Relaxed structures from a DFT study of SiH3Cl adsorbed on Si-terminated IrSi(011) (axes b < a < c) precovered with 10.2 F per nm²

They can include metastable forms and reference structures, such as a clean host or a free molecule. Learned potentials proposed many of the starting structures, and made any amorphous part.

A slab (F16Ir48Si48), relaxed in rev-vdW-DF2 with the first 48 atoms held:
112
Lattice="13.176 0 0 -5.5698 11.9409 0 0 0 27.5" pbc="T T F"
Si 6.923 2.416 6
Si -0.296 2.818 6
Si 2.237 5.401 6
Si 8.194 5.803 6
Si -2.449 8.386 6
Si 3.507 8.788 6
Si 6.04 11.371 6
Si -1.179 11.774 6
Ir 0.398 0.6 6.788
Ir 4.62 2.107 6.788
Ir 8.888 3.585 6.788
Ir -0.066 5.092 6.788
Ir 4.201 6.571 6.788
Ir 8.423 8.078 6.788
Ir -0.485 9.556 6.788
Ir 3.737 11.063 6.788
Ir 6.696 0.194 7.05
Ir 10.963 1.672 7.05
Ir 2.009 3.179 7.05
Ir 6.277 4.657 7.05
Ir -2.677 6.164 7.05
Ir 1.59 7.643 7.05
Ir 5.812 9.15 7.05
Ir -3.096 10.628 7.05
Si 2.703 0.961 7.837
Si 8.66 1.364 7.837
Si 11.193 3.947 7.837
Si 3.973 4.349 7.837
Si 6.506 6.932 7.837
Si -0.713 7.334 7.837
Si 1.82 9.917 7.837
Si 7.777 10.319 7.837
Si 12.434 0.724 8.916
Si 5.215 1.126 8.916
Si 7.747 3.709 8.916
Si 0.528 4.111 8.916
Si 3.061 6.694 8.916
Si 9.018 7.096 8.916
Si -1.625 9.68 8.916
Si 4.331 10.082 8.916
Ir 10.131 0.415 9.704
Ir 1.222 1.894 9.704
Ir 5.444 3.401 9.704
Ir 9.712 4.879 9.704
Ir 0.758 6.386 9.704
Ir 5.025 7.864 9.704
Ir -3.929 9.371 9.704
Ir 0.339 10.849 9.704
Ir 7.463 1.487 9.842
Ir 7.142 5.916 9.832
Ir -2.256 11.887 9.832
Ir -1.367 2.978 9.89
Ir 2.816 4.519 9.908
Ir -1.878 7.418 9.947
Ir 2.435 8.905 9.851
Ir 6.609 10.408 9.946
Si 3.527 2.262 10.588
Si 9.464 2.666 10.591
Si 4.899 5.593 10.595
Si 0.071 8.732 10.649
Si 2.544 11.24 10.632
Si 7.331 8.176 10.676
Si -4.533 11.587 10.657
Si -1.232 5.25 10.773
Si 0.088 1.979 11.849
Si 1.241 5.41 11.929
Si -3.123 8.189 11.895
Si 5.38 11.148 11.99
Ir 10.865 1.594 12.275
Ir 1.618 7.717 12.31
Ir 5.523 8.662 12.332
Ir 2.121 3.145 12.384
Ir 6.189 4.426 12.372
Ir 6.672 0.039 12.545
Ir 4.267 1.273 12.545
Ir -3.187 10.481 12.497
Ir 8.353 2.763 12.628
Ir 3.645 5.902 12.554
Ir 3.3 10.201 12.567
Ir -0.6 4.07 12.653
Ir 10.333 5.825 12.664
Ir -0.871 8.803 12.703
Ir 7.641 11.804 12.691
Ir 7.96 7.367 12.759
Si 8.905 0.498 13.475
Si 8.225 5.019 13.461
Si -1.117 11.036 13.475
Si 2.055 1.001 13.552
Si 6.111 2.277 13.566
Si 10.407 3.488 13.646
Si 5.778 6.454 13.565
Si 3.583 8.016 13.612
Si 1.144 9.773 13.619
Si 8.569 9.293 14.018
Si 3.001 4.297 14.214
F 7.332 10.167 14.646
Si -1.949 6.32 14.777
F -1.347 7.81 14.987
F 9.094 0.496 15.063
F 6.353 2.221 15.145
F 8.073 4.993 15.062
F -0.65 5.4 15.067
F -1.135 11.155 15.08
F 2 1.047 15.153
F 10.483 3.382 15.24
F 4.11 3.673 15.173
F 2.014 5.016 15.24
F 5.787 6.504 15.167
F 3.545 8.119 15.204
F 1.254 9.731 15.211
F -3.863 8.831 15.355
F 10.286 6.142 16.036
